First-principles data

[transition-state theory on HSE06-D3(BJ)//r2SCAN+rVV10] amorphous SiO2 with 4.1 OH per nm², reaction OH* + Si(nBu)(OH)3 → C4H11O3Si* + H2O (Si(nBu)(OH)3 = butyltrihydroxysilane), 1.45 nm² cell, gas at 10 Pa (remark: r2SCAN+rVV10 missed its lab check on sticking probabilities; one patch of a glass that a learned potential made; the reference surface relaxed to a lower form; the slab has a lower form; with estimated vibrations): log10 of the rate constant of the reverse reaction in s⁻¹ at 250 °C = 4.5, base-10 logarithm of the reactive sticking coefficient, 250 °C = -6.8
[transition-state theory on r2SCAN+rVV10] bare W(110), reaction WOCl4 → WOCl3* + Cl* at a full inhibitor layer of butanethiol (bound by BuSH → C4H9* + S* + ½ H2; 2.7 per nm²), 1.48 nm² cell, gas at 10 Pa (remark: not checked against measurements; an unconfirmed saddle; each molecule is taken to wait as the bound ion; the inhibitors move aside, over an unknown barrier; the top may be a constrained point on the way into the layer; with estimated vibrations): log10 of the rate constant of the reverse reaction in s⁻¹ at 400 °C = 1.0
[transition-state theory on optB88-vdW//r2SCAN+rVV10] a-HfO2 (6.7 OH/nm²), reaction [C5H7O2]* + HfCp2Me2 → Me* + [C5H7O2]Hf(C5H5)2Me* (HfCp2Me2 = bis(cyclopentadienyl)dimethylhafnium) at a full inhibitor layer of acetylacetone (enol) (bound by Hacac + OH* → C5H7O2* + H2O; 3.3 per nm²), 10 Pa gas pressure, 1.19 nm² cell (remark: not checked against measurements; a higher saddle may lie on the way; a product has no bond to the surface, and might desorb; an unconfirmed saddle; one patch of a glass that a learned potential made; with estimated vibrations): log10 of the rate constant of the reverse reaction in s⁻¹ at 250 °C = 1.0
[transition-state theory on optB88-vdW//r2SCAN+rVV10] bare Mo(110), reaction Hf(NMe2)4 → C8H23HfN4* + H* (by C-H scission; Hf(NMe2)4 = tetrakis(dimethylamido)hafnium) at a full inhibitor layer of acetic acid (bound by AcOH → C2H3O* + O* + ½ H2; 3.9 per nm²), 1.54 nm² cell, gas at 10 Pa (remark: not checked against measurements; a product has no bond to the surface, and might desorb; with estimated vibrations): log10 of the rate constant of the reverse reaction in s⁻¹ at 250 °C = 8.8
[transition-state theory on optB88-vdW//r2SCAN+rVV10] bare TiN(100) surface, reaction [C2H3O2]* + WF6 → F* + [C2H3O2]WF5* at a full inhibitor layer of acetic acid (bound by AcOH → C2H3O2* + ½ H2; 5.6 per nm²), less one molecule per cell,, 10 Pa gas pressure, 1.78 nm² cell (remark: not checked against measurements; from a constrained structure, not a true saddle; other bonds change too; with estimated vibrations): log10 of the rate constant of the reverse reaction in s⁻¹ at 400 °C = 9.2
[transition-state theory on HSE06-D3(BJ)//r2SCAN+rVV10] amorphous Si3N4, surface groups: 4.3 NH2/nm² + 4.3 NH/nm², reaction N-H* + SiH(NMe2)3 → N-SiH(NMe2)2* + HNMe2 (SiH(NMe2)3 = tris(dimethylamino)silane), 10 Pa gas pressure, 1.16 nm² cell (remark: r2SCAN+rVV10 missed its lab check on sticking probabilities; its edge-sharing tetrahedra may be unusually reactive; one patch of a glass that a learned potential made; the slab has a lower form): log10 of the rate constant of the reverse reaction in s⁻¹ at 250 °C = -2.4, base-10 logarithm of the reactive sticking coefficient, 250 °C = -10.8
[transition-state theory on optB88-vdW//r2SCAN+rVV10] bare (0001) face of ruthenium, reaction Ru(tmm)(CO)3 → Ru(tmm)(CO)2* + CO* (Ru(tmm)(CO)3 = tricarbonyl(trimethylenemethane)ruthenium) at a full inhibitor layer of N,N-dimethylaniline (bound by PhNMe2 → C8H10N* + ½ H2; 1.9 per nm²), less one molecule per cell,, 10 Pa gas pressure, 1.57 nm² cell (remark: not checked against measurements; with estimated vibrations): log10 of the rate constant of the reverse reaction in s⁻¹ at 250 °C = 11.0, base-10 logarithm of the reactive sticking coefficient, 250 °C = 0.0
[transition-state theory on HSE06-D3(BJ)//r2SCAN+rVV10] a-Al2O3 (7.2 OH/nm²), reaction O-H* + Mo(NtBu)2(NMe2)2 → O-Mo(NtBu)2(NMe2)* + HNMe2 (Mo(NtBu)2(NMe2)2 = bis(tert-butylimido)bis(dimethylamido)molybdenum) at a full inhibitor layer of bis(dimethylamino)dimethylsilane (bound by SiMe2(NMe2)2 + H* → SiC4H12N* + C2H7N; 1.8 per nm²), less one molecule per cell,, 10 Pa gas pressure, 1.11 nm² cell (remark: not checked against measurements; from a constrained structure, not a true saddle; one patch of a glass that a learned potential made; the slab has a lower form; the top may be a constrained point on the way into the layer; with estimated vibrations): log10 of the rate constant of the reverse reaction in s⁻¹ at 250 °C = 8.4, base-10 logarithm of the reactive sticking coefficient, 250 °C = -2.3